First-principles data

Formula, Space group, Case, Method, Remark, Result
Ni₈Sb, I4/mmm, -, PBEsol+DMFT, -, maximum long-time d-shell magnetic moment in the paramagnetic phase 0.230 μB; largest instantaneous d-shell magnetic moment 1.024 μB
AlCoFe₄, P4/mmm, "(101) surface, t_film = 10.7 Å", PBEsol+DMFT, -, maximum long-time d-shell magnetic moment in the paramagnetic phase 2.743 μB; largest instantaneous d-shell magnetic moment 2.895 μB
TlFe₂Se₂, I4/mmm, "Cu-for-Fe substitution, 1 in every 10 substituted", PBEsol+DMFT, -, maximum long-time d-shell magnetic moment in the paramagnetic phase 2.861 μB; largest instantaneous d-shell magnetic moment 2.989 μB
BaTi4O6, P4/mmm, -, PBEsol+DMFT, -, maximum long-time d-shell magnetic moment in the paramagnetic phase 0.246 μB; largest instantaneous d-shell magnetic moment 1.461 μB
Fe2CoGa, P4/mmm, "Si substituting for Ga, 1 in 8", PBEsol+DMFT, -, maximum long-time d-shell magnetic moment in the paramagnetic phase 1.813 μB; largest instantaneous d-shell magnetic moment 2.325 μB
ilmenite NiTiO3, R-3, "Mg substituting for Ti, 1 in 8", PBEsol+DMFT, -, maximum long-time d-shell magnetic moment in the paramagnetic phase 1.840 μB; largest instantaneous d-shell magnetic moment 1.888 μB
RhCr₂N, R3m, -, PBEsol+DMFT, -, maximum long-time d-shell magnetic moment in the paramagnetic phase 0.980 μB; largest instantaneous d-shell magnetic moment 2.268 μB; m*/m_band 1.821
BiFe₂Sb₃F₁₆, Cm, -, PBEsol+DMFT, -, maximum long-time d-shell magnetic moment in the paramagnetic phase 3.924 μB; largest instantaneous d-shell magnetic moment 3.934 μB
VSe2, P-6m2, "S substituting for Se (site 1 of 4), 1 in 24", PBEsol+DMFT, -, maximum long-time d-shell magnetic moment in the paramagnetic phase 0.654 μB; largest instantaneous d-shell magnetic moment 1.901 μB
TlNi3O6, C2/m, -, PBEsol+DMFT, -, maximum long-time d-shell magnetic moment in the paramagnetic phase 0.436 μB; largest instantaneous d-shell magnetic moment 1.268 μB; m*/m_band 1.512
CoFe₄Ge₂, R3̄m, "neutral antisite Ge on the Fe sublattice (next to 1 Co, 9 Fe and 4 Ge), 28 atoms/cell", PBEsol+DMFT, -, maximum long-time d-shell magnetic moment in the paramagnetic phase 2.152 μB; largest instantaneous d-shell magnetic moment 2.493 μB
D019 InTi₃, -, -, PBEsol+DMFT, -, maximum long-time d-shell magnetic moment in the paramagnetic phase 0.230 μB; largest instantaneous d-shell magnetic moment 1.693 μB
Pd3Al, Pm-3m, -, PBEsol+DMFT, -, maximum long-time d-shell magnetic moment in the paramagnetic phase 0.040 μB; largest instantaneous d-shell magnetic moment 0.697 μB; m*/m_band 1.067
CoIr₃, Imm2, "Au-for-Co substitution, 1 in every 9 substituted", PBEsol+DMFT, -, maximum long-time d-shell magnetic moment in the paramagnetic phase 0.867 μB; largest instantaneous d-shell magnetic moment 1.679 μB
Ga₂RhMg₃, Immm, -, PBEsol+DMFT, -, maximum long-time d-shell magnetic moment in the paramagnetic phase 0.069 μB; largest instantaneous d-shell magnetic moment 1.048 μB; m*/m_band 1.042
Cu2NiAsS4, I-42m, "(100) surface, 5.2 Å film", PBEsol+DMFT, -, maximum long-time d-shell magnetic moment in the paramagnetic phase 0.304 μB; largest instantaneous d-shell magnetic moment 1.049 μB; m*/m_band 1.482
InNi₄Ca₂Sb₃, P4̄m2, "neutral Ni-site vacancy (site 1 of 3), 30 atoms/cell", PBEsol+DMFT, -, maximum long-time d-shell magnetic moment in the paramagnetic phase 0.095 μB; largest instantaneous d-shell magnetic moment 0.962 μB
Sn₂Ru, I4/mcm, "(100) surface, t_film = 6.4 Å", PBEsol+DMFT, -, maximum long-time d-shell magnetic moment in the paramagnetic phase 0.080 μB; largest instantaneous d-shell magnetic moment 1.437 μB
GaAg₂PdF₆, P1̄, "(110) surface, t_film = 6.5 Å", PBEsol+DMFT, -, maximum long-time d-shell magnetic moment in the paramagnetic phase 0.935 μB; largest instantaneous d-shell magnetic moment 1.027 μB
spinel GeCu₂O₄, -, "Zn-for-Cu substitution, 1 in every 8 substituted", PBEsol+DMFT, not the ground state, maximum long-time d-shell magnetic moment in the paramagnetic phase 0.871 μB; largest instantaneous d-shell magnetic moment 0.945 μB
VTi₂HfN₄, P4mm, "neutral N-site vacancy (next to 1 Hf, 1 Ti and 4 V), 32 atoms/cell", PBEsol+DMFT, -, maximum long-time d-shell magnetic moment in the paramagnetic phase 0.697 μB; largest instantaneous d-shell magnetic moment 1.952 μB
FeCo8, I4/mmm, "(100) surface, 3.7 Å film", PBEsol+DMFT, -, maximum long-time d-shell magnetic moment in the paramagnetic phase 1.814 μB; largest instantaneous d-shell magnetic moment 2.378 μB; m*/m_band 3.224
RuCr₃, P4/mmm, "W-for-Cr substitution (13-fold site), 1 in every 24 substituted", PBEsol+DMFT, -, maximum long-time d-shell magnetic moment in the paramagnetic phase 0.479 μB; largest instantaneous d-shell magnetic moment 2.061 μB
RhSbS, P213, "Cl substituting for S, 25% Cl", PBEsol+DMFT, -, maximum long-time d-shell magnetic moment in the paramagnetic phase 0.098 μB; largest instantaneous d-shell magnetic moment 1.166 μB
Pt₂SnHfSe₈, P2/m, "Cr-for-Pt substitution (site 2 of 2), 1 in every 4 substituted", PBEsol+DMFT, -, maximum long-time d-shell magnetic moment in the paramagnetic phase 3.215 μB; largest instantaneous d-shell magnetic moment 3.442 μB
NiAsS, P213, -, PBEsol+DMFT, -, maximum long-time d-shell magnetic moment in the paramagnetic phase 0.135 μB; largest instantaneous d-shell magnetic moment 1.055 μB
WHfMn₂O₈, Cmmm, "(010) surface, t_film = 10.5 Å", PBEsol+DMFT, not the ground state, maximum long-time d-shell magnetic moment in the paramagnetic phase 3.916 μB; largest instantaneous d-shell magnetic moment 3.992 μB
Ni₆Pd₂Fe, C2/m, -, PBEsol+DMFT, -, maximum long-time d-shell magnetic moment in the paramagnetic phase 2.750 μB; largest instantaneous d-shell magnetic moment 2.911 μB
orthorhombic BaSi₂, Pnma, "Ni-for-Si substitution (site 2 of 3), 1 in every 16 substituted", PBEsol+DMFT, -, maximum long-time d-shell magnetic moment in the paramagnetic phase 0.011 μB; largest instantaneous d-shell magnetic moment 0.614 μB
CoMn₈, I4/mmm, "(101) surface, t_film = 6.2 Å", PBEsol+DMFT, -, maximum long-time d-shell magnetic moment in the paramagnetic phase 3.035 μB; largest instantaneous d-shell magnetic moment 3.346 μB
FeCoSb4, P2/m, "(110) surface, 11.2 Å film", PBEsol+DMFT, -, maximum long-time d-shell magnetic moment in the paramagnetic phase 0.870 μB; largest instantaneous d-shell magnetic moment 1.883 μB; m*/m_band 1.609
CrCsTe₂, R3m, "neutral Cr-site vacancy, 28 atoms/cell", PBEsol+DMFT, -, maximum long-time d-shell magnetic moment in the paramagnetic phase 3.423 μB; largest instantaneous d-shell magnetic moment 3.629 μB